DFT results

At the harmonic transition-state theory on r²SCAN+rVV10//rev-vdW-DF2 level, the reaction Rh(hfac)(CO)2* → Rh(CO)2* + hfac* on Rh(111) precovered with 23.5 B per nm² (1.57 nm² cell, hfac: hexafluoroacetylacetonate) (remark: the same calculation in rev-vdW-DF2 missed its lab check on clean surfaces' barriers; the surface itself rearranges; the layer has a lower arrangement that the search missed; the saddle has no imaginary mode on a rigid slab; the search may have missed a lower arrangement of the layer; DFT didn't follow the whole path; an earlier saddle may be higher; the slab's lower magnetic state isn't used; may be too fast, as any rise to the separated fragments isn't counted) shows a log10 of the forward rate constant in s⁻¹ (200 °C) of 7.3, a log10 of the forward rate constant in s⁻¹ (300 °C) of 8.2 and a log10 of the forward rate constant in s⁻¹ (400 °C) of 8.8.
According to harmonic transition-state theory on optB88-vdW//rev-vdW-DF2, the reaction H2* → 2 H* on Ru(10-15) precovered with 3.0 tmm per nm² (1.35 nm² cell, tmm: trimethylenemethane) (remark: the same calculation in rev-vdW-DF2 missed its lab check on clean surfaces' barriers; the search may have missed a lower arrangement of the layer; no saddle was found on the path) has a log10 of the forward rate constant in s⁻¹ (200 °C) of 12.4, a log10 of the forward rate constant in s⁻¹ (300 °C) of 12.6, a log10 of the forward rate constant in s⁻¹ (400 °C) of 12.8, a log10 of the backward rate constant in s⁻¹ (300 °C, per site at unit coverages) of 7.4 and a log10 of the reaction probability per collision from the gas (300 °C, if the layer doesn't block it) of -0.2.
At the harmonic transition-state theory on optB88-vdW//rev-vdW-DF2 level, the reaction N2H4* → NH2NH* + H* on Ir(111) precovered with 1.2 (EtCp) per nm² (1.61 nm² cell) (remark: the same calculation in rev-vdW-DF2 missed its lab check on clean surfaces' barriers) shows a log10 of the forward rate constant in s⁻¹ (200 °C) of 5.3, a log10 of the forward rate constant in s⁻¹ (300 °C) of 6.5, a log10 of the forward rate constant in s⁻¹ (400 °C) of 7.2 and a log10 of the backward rate constant in s⁻¹ (300 °C, per site at unit coverages) of 6.5.